DFT results

The reaction As-Se + NH3 → As-NH2 + H-Se of one molecule with one As-Se bond in amorphous As2Se3 (at one 2.46 Å bond picked for a low transition state, with the attacked As bonded to 3 Se, and the leaving Se to 2 As at an angle of 91° to the bond, at the transition state) was studied in r2SCAN+rVV10 (remark: a learned potential made the glass), where its Bader charge of the attacked As equals 0.83 e, its Bader charge of the leaving Se equals -0.35 e, its Bader charge of the molecule's N equals -1.26 e and its Bader charge of the transferred H equals 0.18 e.